Sn at the Bi position (SnBi) in Ba2BiNSr [P2/m] (substituted fraction x = 1/6) was studied in DFT-HSE06 (remark: doubtful), where its net spin moment of the cell equals 0.250 μB and its largest spin moment on one atom equals 0.046 μB.
A neutral Ti vacancy (VTi) (site 2 of 3) in As2C2MnTi3 [P3m1] (periodic cell with 32 atoms) was studied in DFT-r2SCAN, where its density of states within about 0.4 eV of the Fermi level equals 0.431 states/eV per atom, its spin polarisation near the Fermi level equals -13.44 %, its net spin moment of the cell equals 8.727 μB and its largest spin moment on one atom equals 2.483 μB.
A neutral Y-on-Sc antisite defect (YSc) (site 2 of 2) in N2ScY [P2/m] (24-atom supercell, elemental reference states) was studied in SCAN+rVV10 (remark: doubtful: it includes the strain energy of another functional's geometry), where its formation energy equals 0.5 eV.
Within DFT-HSE06, Pb substituting for Ge (next to 6 Pd and 3 Sc) in ScPdGe [P31m] (1 in 9) (remark: doubtful: it includes the strain energy of another functional's geometry) is found to have a substitution energy of 1.1 eV.
Within optB88-vdW, a neutral N interstitial in Ca2MgCu2 [P-3m1] (30-atom cell) is found to have a density of states within about 0.4 eV of the Fermi level of 0.566 states/eV per atom.
Ga at the Cd position (GaCd) (site 2 of 3) in ordered Cd0.6Zn0.4S [Cm] (substituted fraction x = 1/9) was studied in r²SCAN+D3(BJ) (remark: doubtful), where its substitution energy equals 1.0 eV.
Within B1WC, Al8As8GaInSb2 [C2] (remark: doubtful: it includes the strain energy of another functional's geometry) is found to have an energy of mixing from GaAl4As4Sb and InAl4As4Sb in the Imm2 structure of 0.415 meV/atom.
the Br5Fr4Rb(010) surface [Immm] (14.5 Å thick film) was studied in DFT-PBEsol, where its ionization energy equals 5.6 eV.
Within N12, a neutral S-on-Te antisite in ZrPtS3Te [P3m1] (24-atom cell, from the pure elements) (remark: doubtful: it includes the strain energy of another functional's geometry) is found to have a formation energy of -0.2 eV.
The (100) surface of Sr2HgAsSb [Cmc21] (6.9 Å film) was studied in DFT-r2SCAN, where its calculated band gap equals 1.2 eV.
Within PBEsol+D3(BJ), the P5Sb(001) surface [P2_1/m] (5.4 Å thick film) (remark: doubtful: it includes the strain energy of another functional's geometry) is found to have a surface energy of 0.7 J/m2.
Within optPBE-vdW, a (100)-oriented slab of Cl2Fr4O (approximately 14 Å thick, indexed in the unit cell of the ordered structure) is found to have an electron affinity of 2.3 eV.
Within DFT-r2SCAN, In at the Sr position (InSr) in Cu3O5Sr2 [Cmmm] (substituted fraction x = 1/8) is found to have a density of states within about 0.4 eV of the Fermi level of 0.255 states/eV per atom.
Within DFT-r2SCAN, Ge at the Sn position (GeSn) (8-fold site) in O2Sc4Sn3Y2 [I4/mmm] (substituted fraction x = 1/9) is found to have a lattice constant a of 4.374 Å, a lattice constant c of 23.94 Å, a mean distance from the doped site to its 8 nearest neighbours of 2.854 Å and a change in volume per atom of -1.419 %.
Within vdW-DF3-opt2, Te at the S position (TeS) (site 2 of 2) in C3NS4Y8 [R-3m] (substituted fraction x = 1/8) is found to have a density of states within about 0.4 eV of the Fermi level of 0.159 states/eV per atom.
A neutral Si vacancy (VSi) (site 2 of 3) in BaSi6 [Cmcm] (28-atom supercell, Si-rich conditions) was studied in DFT-r2SCAN, where its formation energy equals 0.9 eV.
Within DFT-PBEsol, Se substituting for I (4-fold site) in Rb3Li2I5 [Immm] (1 in 25) is found to have a calculated widest gap near the Fermi level of 2.701 eV and a calculated gap between filled and empty levels of 0.428 eV.
Within DFT-PBEsol, Cu2In2S5Zn [Cm] is found to have a volume of 20 Å³/atom.
Cl6K2Pu [C2/m] was studied in DFT-PBEsol (remark: doubtful), where its mean electron effective mass equals 3.81 m_e.
Within DFT-PBEsol, the Hf2In3Ti4(100) surface [C2/m] (13.8 Å thick film) is found to have a surface energy of 1.8 J/m2.
the Cu2Nb(11-20) surface [P6/mmm] (6.4 Å thick film) was studied in DFT-r2SCAN, where its density of states within about 0.2 eV of the Fermi level equals 0.803 states/eV per atom.
Within r²SCAN+rVV10, the C3W4(11-20) surface [R-3m] (4.5 Å thick film) is found to have a density of states within about 0.2 eV of the Fermi level of 0.568 states/eV per atom.
Within DFT-PBEsol, ordered Hf0.25Ti0.75N [Pmmm] is found to have a density of states within about 0.4 eV of the Fermi level of 0.386 states/eV per atom.
Within r²SCAN+rVV10, a neutral Rh-on-Nb antisite defect (RhNb) in MnNb6Rh [Pm-3] (32-atom supercell, elemental reference states) (remark: doubtful: the cells may be in different spin or electronic states, so their differences needn't come from the stated change) is found to have a formation energy of -2.1 eV.
Within r²SCAN+D3(BJ)-ATM+SOC, a neutral Ca-on-Pt antisite defect (CaPt) (site 3 of 4) in Ca2HfP3Pt7 [I-4m2] (26-atom supercell, elemental reference states) (remark: doubtful: it includes the strain energy of another functional's geometry) is found to have a formation energy of 1.5 eV.
Within MACE-MPA-0 (machine-learned potential), B6Sc2Ti [P6/mmm] is found to have a shear modulus (Hill average) of 190.1 GPa, a Young's modulus (Hill average) of 434.5 GPa, an elastic constant C11 of 518.1 GPa, an elastic constant C12 of 60.61 GPa, an elastic constant C13 of 80.94 GPa and an elastic constant C33 of 361.9 GPa.
Within DFT-PBEsol, Mn at the Ru position (MnRu) in Ir3Ru2Zn [P4/mmm] (with 5.56% manganese) is found to have a lattice constant a of 2.698 Å, a lattice constant c of 11.26 Å, a mean distance from the doped site to its 12 nearest neighbours of 2.661 Å and a change in volume per atom of -0.266 %.
The (110) surface of YAlO3 [Pmc21] (11.8 Å film) was studied in N12, where its electron affinity equals 2.0 eV.
Within SevenNet-0 (machine-learned potential), CoFeRh2Ti8 [I4/mmm] is found to have a shear modulus (Hill average) of 34.92 GPa, a Young's modulus (Hill average) of 98.02 GPa, a highest zone-centre vibration of the computed cell of 235.7 cm⁻¹, an energy of mixing from Ti4CoRh and Ti4FeRh in the P4/mmm structure of 2.264 meV/atom, a Poisson's ratio (Hill average) of 0.403 and a longitudinal speed of sound in a polycrystal of 5.766 km/s.
Within r²SCAN+D3(BJ), a 2D sheet of SeTe2 [R3m] (number of layers: 2) is found to have a cleavage energy of 0.4 J/m2.
Within DFT-r2SCAN, Co3Ir6Sc2Zr [C2/m] is found to have a density of states within about 0.4 eV of the Fermi level of 0.865 states/eV per atom, a spin polarisation near the Fermi level of -12.45 %, a shear modulus (Hill average) of 87.98 GPa, a Young's modulus (Hill average) of 231.4 GPa, a largest spin moment on one atom of 2.066 μB and a Poisson's ratio (Hill average) of 0.315.
Pb4GeTe5 [I4] was studied in DFT-PBEsol, where its bulk modulus equals 42 GPa.